Calculated properties

At the PBEsol+DMFT level, Ge incorporated on the Al sublattice (Ge_Al) in tetragonal IrCoPtAl in No. 99 (Ge doping level: 12.5%) shows a largest local d moment surviving at long times in the paramagnet of 1.628 Bohr magnetons and a largest instantaneous d-shell magnetic moment of 1.919 Bohr magnetons. At the PBEsol+DMFT level, trigonal V2W3C2N3 in No. 156 shows a largest local d moment surviving at long times in the paramagnet of 0.084 Bohr magnetons and a largest instantaneous d-shell magnetic moment of 1.711 Bohr magnetons. At the PBEsol+DMFT level, Ag incorporated on the Cu sublattice (Ag_Cu) in tetragonal LaCu2O4 in No. 88 (1 of 8 replaced) (remark: doubtful: the cells may differ in a second way, such as a distortion that only some of them made, so their differences needn't come from the stated change) shows a largest local d moment surviving at long times in the paramagnet of 0.649 Bohr magnetons and a largest instantaneous d-shell magnetic moment of 0.897 Bohr magnetons. At the PBEsol+DMFT level, S incorporated on the O sublattice (S_O) (site 1 of 2) in tetragonal Ba2SrFeO6 in No. 87 (1 of 24 replaced) shows a largest local d moment surviving at long times in the paramagnet of 2.742 Bohr magnetons and a largest instantaneous d-shell magnetic moment of 3.031 Bohr magnetons. At the PBEsol+DMFT level, a neutral interstitial H atom (H_i) in cubic Sr2FeTaO6 in No. 225 (supercell size: 30 atoms) (remark: not the ground state) shows a largest local d moment surviving at long times in the paramagnet of 4.707 Bohr magnetons and a largest instantaneous d-shell magnetic moment of 4.735 Bohr magnetons. According to PBEsol+DMFT, Ge incorporated on the Co sublattice (Ge_Co) in CaF2-type CoSi2 (1 of 8 replaced) has a largest local d moment surviving at long times in the paramagnet of 0.013 Bohr magnetons and a largest instantaneous d-shell magnetic moment of 1.282 Bohr magnetons. According to PBEsol+DMFT, orthorhombic FeCo4Pd3Pt2 in No. 47 has a largest local d moment surviving at long times in the paramagnet of 2.798 Bohr magnetons and a largest instantaneous d-shell magnetic moment of 2.948 Bohr magnetons. At the PBEsol+DMFT level, the (100) tetragonal TiV2N surface in No. 129 (thickness t = 6.0 Å) shows a largest local d moment surviving at long times in the paramagnet of 1.040 Bohr magnetons, a largest instantaneous d-shell magnetic moment of 2.173 Bohr magnetons and a QP mass enhancement of 1.672. According to PBEsol+DMFT, orthorhombic TiVO4 in No. 51 has a largest local d moment surviving at long times in the paramagnet of 0.934 Bohr magnetons, a largest instantaneous d-shell magnetic moment of 1.554 Bohr magnetons and a QP mass enhancement of 4.748. According to PBEsol+DMFT, Cd incorporated on the Mn sublattice (Cd_Mn) in tetragonal CsMnF4 in No. 85 (1 of 4 replaced) has a largest local d moment surviving at long times in the paramagnet of 3.918 Bohr magnetons and a largest instantaneous d-shell magnetic moment of 3.978 Bohr magnetons. At the PBEsol+DMFT level, the (100) orthorhombic TiNbO4 surface in No. 51 (thickness t = 3.9 Å) shows a largest local d moment surviving at long times in the paramagnet of 0.494 Bohr magnetons and a largest instantaneous d-shell magnetic moment of 1.488 Bohr magnetons. According to PBEsol+DMFT, a (110) film of Fe2Ge (about 11 Å thick, with Mn for the outermost Fe) has a largest local d moment surviving at long times in the paramagnet of 2.509 Bohr magnetons and a largest instantaneous d-shell magnetic moment of 3.010 Bohr magnetons.